Calculated properties

According to LAK on r²SCAN geometries, a Zn atom (bonded to 4 O at 1.89 to 2.04 Å) in amorphous InGaZnO4 of low density (5.53 g/cm³) (defect-free, quenched sample 6) (remark: such values missed their lab check; a learned potential made the glass) has an electric quadrupole interaction constant C_Q(⁶⁷Zn) of -29.1 MHz. According to detailed balance with unit sticking on r²SCAN+rVV10//rev-vdW-DF2, MoCl5 adsorbed on the Si-terminated (10-11) surface of hexagonal MoSi2 (remark: the same calculation in rev-vdW-DF2 missed its lab check on binding energies; the surface itself rearranges) has a common logarithm of the desorption rate coefficient k_des in s⁻¹ at 200 °C of -17.2, a common logarithm of the desorption rate coefficient k_des in s⁻¹ at 300 °C of -10.9 and a common logarithm of the desorption rate coefficient k_des in s⁻¹ at 400 °C of -6.6. According to PBE0-D3(BJ)//ωB97X-D3(BJ), gaseous SnClI3 (name: chlorotriiodotin) (remark: not checked against measurements; probably a little low, as the bonds to iodine come out too short) has a VEA of 1.79 eV and an anion VDE of 3.17 eV. According to LAK on r²SCAN geometries, an O atom (bonded to 3 Ga; 2.28 Å from the defect) at an O vacancy holding one H (charge -1; as H on metal; the missing O was bonded to 3 Ga; nearest metals Ga at 1.7 Å, Ga at 1.8 Å, Ga at 2.5 Å, Ga at 3.0 Å and Ga at 3.7 Å) in non-crystalline Ga2O3 (remark: such values missed their lab check; a learned potential made the glass; metals trap two of the electrons, and in HSE06 such forms are almost never as stable as charge +1) has an electric quadrupole coupling constant C_Q of the O-17 nucleus of 5.07 MHz. According to transition-state theory on r²SCAN+rVV10 (no better than guessing on published processes), the initial uptake of HfCl4 after the inhibitor butylamine (100 Pa; a full layer wherever it stays) on bare Ru(0001) vs. a-HfO2 (6.7 OH/nm²) (10 Pa precursor partial pressure) (remark: this method missed its lab check on sticking probabilities; first steps on ideal surfaces, not a film's selectivity; one patch of a glass that a learned potential made; this approach missed its lab check on selectivity; uptake on Ru(0001) may be too high) has a log10[uptake rate on Ru(0001) / uptake rate on HfO2] at 150 °C of 0.0. At the LAK level, cubic Au2TiAl in Fm-3m, cubic (remark: not checked against measurements; the lattice has imaginary phonons at 295 K in one or more functionals) shows a combined area of the spin-up and spin-down Fermi surfaces of 22.8 Å⁻², an average carrier speed at the Fermi level of 6.06 ×10⁵ m/s and a Fermi-level DOS per atom of 0.399 states/(eV atom). At the HSE06 (partly with r²SCAN force constants) + T-matrix and Boltzmann transport level, interstitial H in wurtzite BeO in P63mc (charge +1, no free-carrier scattering, averaged over directions) (remark: the same calculation in r2SCAN missed its lab check on dopants that give free carriers; the defect's scattering is probably a little low; rough, as an atom is too loosely held to be harmonic) shows a critical defect density nc for a 10% loss of lattice thermal conductivity (LTC) at room temperature of 6.3e+18 cm⁻³ and a critical defect density nc for a 50% loss of lattice thermal conductivity (LTC) at room temperature of 8.4e+19 cm⁻³. At the r²SCAN-D4//ωB97X-D3(BJ) level, the gas-phase dissociative ionization e⁻ + GaHMe2 → GaMe2 + H⁺ + 2 e⁻ (remark: not checked against measurements) shows a thermochemical reaction threshold ΔE(0 K) of 16.92 eV.